DFT results

1. Ti3MoPt [Cmcm], (001) face, 8.8 Å thin film: DFT (r2SCAN) specific surface energy 2.26 J m-2
2. Ag2SnTe3 [Fdd2], (010) face, 6.8 Å thin film: PBEsol+D3(BJ) (remark: doubtful: it includes the strain energy of another functional's geometry) specific surface energy 0.57 J m-2
3. SrAuP [I-4m2], (100) face, 4.3 Å thin film: hybrid DFT (HSE06) (remark: doubtful: it includes the strain energy of another functional's geometry) specific surface energy 0.85 J m-2
4. MnFe2PtNi2 [P4mm], (110) face, 3.7 Å thin film: PET-OMat-S (machine-learned potential) (remark: not the ground state) specific surface energy 2.05 J m-2
5. Au3Sn3Bi [R-3], (0001) face, 12.1 Å thin film: r²SCAN+SOC specific surface energy 0.46 J m-2
6. RbAgO2 [Cmcm], (100) face, 11.6 Å thin film: r²SCAN+rVV10 specific surface energy 0.31 J m-2
7. Cu3SbTe4 [Pmn21], (110) surface, 11.1 Å film: r²SCAN+D3(BJ)-ATM specific surface energy 0.40 J m-2
8. LaGa2Al4 [Cmmm], (100) face, 6.3 Å thin film: DFT (r2SCAN) specific surface energy 0.90 J m-2
9. CsAuSe3 [C2/c], (001) face, 14.1 Å thin film: PET-MAD-S 1.6 (machine-learned potential) specific surface energy 0.13 J m-2
10. RhAl3 [P6_3/mmc], (11-20) face, 8.5 Å thin film: DFT (PBEsol) specific surface energy 1.38 J m-2
11. Ca2MnBiO6 [C2/m], (010) face, 8.3 Å thin film: DFT (r2SCAN) (remark: not the ground state) specific surface energy 1.12 J m-2
12. InGaP2 [R-3m], (11-20) face, 4.0 Å thin film: DFT (r2SCAN) specific surface energy 0.68 J m-2